At the binary-encounter-Bethe (BEB) theory on G0W0 levels//ωB97X-D3(BJ) level, gaseous Si(OMe)3(OtBu) (name: (tert-butoxy)trimethoxysilane) (remark: not checked against measurements) shows a total electron-impact ionization cross section at 100 eV of 29.7 Å², a total electron-impact ionization cross section at 200 eV of 24.1 Å², a total electron-impact ionization cross section at 500 eV of 14.4 Å² and a total electron-impact ionization cross section at 1000 eV of 8.79 Å².
At the binary-encounter-Bethe (BEB) theory on G0W0 levels//ωB97X-D3(BJ) level, gaseous FeO2 (name: iron dioxide) (remark: not checked against measurements; a ground state's spin is unsure) shows a total electron-impact ionization cross section at 100 eV of 6.83 Å², a total electron-impact ionization cross section at 200 eV of 6.15 Å², a total electron-impact ionization cross section at 500 eV of 4.07 Å² and a total electron-impact ionization cross section at 1000 eV of 2.60 Å².
At the binary-encounter-Bethe (BEB) theory on G0W0 levels//ωB97X-D3(BJ) level, gaseous In(OH)3 (name: trihydroxoindium) (remark: not checked against measurements) shows a total electron-impact ionization cross section at 100 eV of 10.3 Å², a total electron-impact ionization cross section at 200 eV of 8.98 Å², a total electron-impact ionization cross section at 500 eV of 5.73 Å² and a total electron-impact ionization cross section at 1000 eV of 3.60 Å².
According to binary-encounter-Bethe (BEB) theory on G0W0 levels//ωB97X-D3(BJ), gaseous InCl3(AsH3) (name: (arsine)trichloroindium) (remark: not checked against measurements) has a total electron-impact ionization cross section at 100 eV of 18.4 Å², a total electron-impact ionization cross section at 200 eV of 14.4 Å², a total electron-impact ionization cross section at 500 eV of 8.38 Å² and a total electron-impact ionization cross section at 1000 eV of 5.07 Å².
At the binary-encounter-Bethe (BEB) theory on G0W0 levels//ωB97X-D3(BJ) level, gaseous Mo(CF3)Cl5 (name: pentachloro(trifluoromethyl)molybdenum) (remark: not checked against measurements) shows a total electron-impact ionization cross section at 100 eV of 25.8 Å², a total electron-impact ionization cross section at 200 eV of 20.9 Å², a total electron-impact ionization cross section at 500 eV of 12.5 Å² and a total electron-impact ionization cross section at 1000 eV of 7.66 Å².